* MgPb3Se2Te2 (space group #160): r2SCAN mean electron mass 0.23 electron masses
* CSe2 (space group P42/mnm), +1.5% shear strain between [110] and [001]: LAK mean electron mass 1.24 electron masses
* epsilon-tellurium tetraiodide, [001] axis strained by +2.25%, remaining dimensions unchanged: rev-vdW-DF2 mean electron mass 1.10 electron masses
* Cs4Pb4I3Cl9 (space group #6), (100) in-plane biaxial strain of +3%: r2SCAN mean electron mass 0.87 electron masses
* MgIn2SiN4 (space group #121), (001) in-plane biaxial strain of +1.6%: PBEsol mean electron mass 0.18 electron masses
* wolframite-type nickel tungstate, (010) in-plane biaxial strain of +1%: PBEsol (remark: doubtful: the gap is so narrow that the bands may be inverted) mean electron mass 0.83 electron masses
* Cs2ThBr6 (space group #225): HSE06 mean electron mass 1.29 electron masses
* Cs2TlCl5 (space group #107), [110] axis strained by +1.5%, remaining dimensions unchanged: PBEsol mean electron mass 0.63 electron masses
* CuZnP2O7 (space group #15): r2SCAN mean electron mass 1.79 electron masses
* La2Zr2O7 (space group Fd-3m): PBEsol mean electron mass 0.98 electron masses
* C6H12 (space group P21/c), at 3 GPa: vdW-DF-cx mean electron mass 1.48 electron masses
* Sr5Bi2OTe (space group #123), pressurized to 4.5 GPa: GLLB-SC mean electron mass 0.24 electron masses
* C3H12GaN (space group #160), pressurized to 2 GPa: rVV10 (remark: doubtful) mean electron mass 1.85 electron masses
* Al2PAs (space group Pmn21), -1.2% uniaxial strain along [010]: mBJ mean electron mass 0.36 electron masses
* ScGa2BN4 (space group #160): r2SCAN mean electron mass 0.25 electron masses
* C10H8Br2F2N2Pd (space group #2), pressurized to 1 GPa: HSEsol mean electron mass 1.52 electron masses